DFT results

Formula, Space group, Case, Theory, Remark, Result
TaN, P-6m2, "randomly placed Al atoms on Ta sites, 2.9 per 100 lattice sites, or 6% of the Ta sites", r²SCAN on PBEsol geometries, -, density of states at the Fermi level 0.21 states/(eV atom)
Mo3Si, "Pm-3n, #223", "freestanding [100]-oriented nanowire, 0.48 nm in diameter,, modeled as a periodic Mo4Si2 cell of 6 atoms", r2SCAN, -, "density of states at the Fermi level (broadened, with the Fermi level inside its gap) 0.0067 states/(eV atom)"
CoSi, "P2_13, #198", "randomly located cobalt vacancy defects (V_Co), 12% of Co sites, equivalent to 6.2 per 100 total lattice sites", r²SCAN on PBEsol geometries, -, density of states at the Fermi level 0.26 states/(eV atom)
Al3Sc, Pm-3m, "randomly placed interstitial H atoms, 2.9 per 100 lattice sites, begun on the site that a DFT search chose", LDA on PBEsol geometries, the interstitials may not be on their most stable site, density of states at the Fermi level 0.34 states/(eV atom)
RhAl, "Pm-3m, #221", "nitrogen atoms inserted at random interstitial positions, 2.8 defects per 100 lattice sites", LDA on PBEsol geometries, -, density of states at the Fermi level 0.31 states/(eV atom)
RhSi, Pnma, "free-standing 0.62 nm diameter [001] nanowire, 14 atoms per repeat, as Rh7Si7", r2SCAN, -, density of states at the Fermi level 0.156 states/(eV atom)
WC, "P-6m2, #187", "freestanding [10-10]-oriented nanowire, 0.97 nm in diameter,, modeled as a periodic W18C18 cell of 36 atoms", r2SCAN, a slightly lower magnetic state may exist, density of states at the Fermi level 0.427 states/(eV atom)
CuAl2, "I4/mcm, #140", "suspended (100)-oriented film, 0.8 nm in thickness,, 8 atomic layers, symmetric Al termination, as-cut d12 = 1.09 Å to the subsurface Al layer", PBEsol on rescaled r²SCAN geometries, -, density of states at the Fermi level 0.241 states/(eV atom)
W, "Im-3m, #229", "suspended (110)-oriented film, 0.67 nm in thickness,, 3 atomic layers thick, top surface covered by an ordered nitrogen overlayer at 7 atoms nm⁻²", RPBE on rescaled r²SCAN geometries, -, density of states at the Fermi level (per atom of the conductor) 0.684 states/(eV atom)
Ni2Al3, "P-3m1, #164", "randomly located aluminum vacancy defects (V_Al), 5% of Al sites, equivalent to 3.0 per 100 total lattice sites", PBEsol, -, density of states at the Fermi level 0.31 states/(eV atom)
NiSi2, "Fm-3m, #225", "random distribution of Ni on the Si sublattice, 4% of Si sites, equivalent to 2.9 per 100 total lattice sites", PBEsol, -, density of states at the Fermi level 0.26 states/(eV atom)
Pt, "Fm-3m, #225", "suspended (100)-oriented film, 0.39 nm in thickness,, 2 ML thick", PBEsol, -, density of states at the Fermi level 2.06 states/(eV atom)
NbSi2, "P6_222, #180", "oxygen atoms inserted at random interstitial positions, 5.8 defects per 100 lattice sites", LDA on PBEsol geometries, -, density of states at the Fermi level 0.32 states/(eV atom)
Cu, "Fm-3m, #225", "random distribution of P on the Cu sublattice, 12.0 defects per 100 lattice sites", LDA on PBEsol geometries, -, density of states at the Fermi level 0.30 states/(eV atom)
Ta45Al30C25 in the amorphous state, -, prepared by the melt-quenching technique, PBEsol, some light atoms bonded to each other; a learned potential made the glass, density of states at the Fermi level 0.42 states/(eV atom)
Al3Zr, "I4/mmm, #139", "random distribution of Zr on the Al sublattice, tetragonal D0_23, overall defect site fraction 2.9/100, or 4% on the aluminum sublattice", r²SCAN on PBEsol geometries, -, density of states at the Fermi level 0.31 states/(eV atom)